With PET-OMat-S+D3(BJ) (machine-learned potential), we obtain for a substitutional Be impurity at the Ga site in InGa₂As₂Sb in I4̄m2 (1 in 10) a substitution energy of 0.5 eV. With PET-OMat-S (machine-learned potential), we obtain for a substitutional Br impurity at the Te site in Ag₂In₂Se₃Te in C2 (1 in 4) a substitution energy of -0.3 eV. Calculations on a substitutional Nb impurity at the vanadium site in tetragonal VIr (1 in 16) with r2SCAN meta-GGA yield a substitution energy of 0.0 eV. Calculations on Pb substituting for Sb in SbAsS3 in Pnma (1 in 8) with rVV10 yield a substitution energy of 0.1 eV. With vdW-DF-cx, we obtain for a substitutional N impurity at the O site (next to 1 Co, 1 Cu and 2 Ni) in CuCoNiO₄ in Imma (1 in 16) (remark: doubtful: it includes the strain energy of another functional's geometry) a substitution energy of 2.2 eV. Calculations on Cl substituting for O (next to 2 Si) in V2Si2O7 in Fd-3m (1 in 28) with HSE06 hybrid DFT (remark: doubtful: it includes the strain energy of another functional's geometry) yield a substitution energy of 6.0 eV. With r2SCAN meta-GGA, we obtain for a substitutional Zn impurity at the Al site in HfRhAl in Pnma (1 in 8) a substitution energy of 0.7 eV. Calculations on Pd substituting for Cu (site 1 of 3) in AgCu3Al6 in P3m1 (1 in 12) with r²SCAN+SOC (remark: doubtful) yield a substitution energy of -1.7 eV. With DFT (PBEsol), we obtain for Cl substituting for Se in Pd5HgSe in P4/mmm (1 in 4) a substitution energy of 1.8 eV. With PET-OMAD-S (machine-learned potential), we obtain for Ti substituting for Nb in Nb3In in Pm-3n (1 in 24) a substitution energy of -0.2 eV. With PET-OMat-S (machine-learned potential), we obtain for a substitutional La impurity at the Y site in Y₂PtCu₄Ga₃ in P4̄m2 (1 in 8) a substitution energy of 0.1 eV. With SG4, we obtain for a substitutional Pb impurity at the Al site in Sc₄InAlN₆ in P2/m (1 in 4) (remark: doubtful: it includes the strain energy of another functional's geometry) a substitution energy of 5.1 eV. With DFT (PBEsol), we obtain for a substitutional Pb impurity at the Ti site in CaTi₂O₄ in Cmcm (1 in 12) a substitution energy of 5.7 eV. Calculations on a substitutional P impurity at the O site in palladinite (PdO) (1 in 16) with DFT (PBEsol) yield a substitution energy of 0.8 eV. With BEEF-vdW, we obtain for a substitutional Li impurity at the Zn site in MgAgZn in P6̄m2 (1 in 12) (remark: doubtful: it includes the strain energy of another functional's geometry) a substitution energy of -0.2 eV. With OFR2, we obtain for a substitutional Ag impurity at the Ca site in CaScAuSe₃ in P2₁/m (1 in 4) (remark: doubtful: it includes the strain energy of another functional's geometry) a substitution energy of 4.1 eV.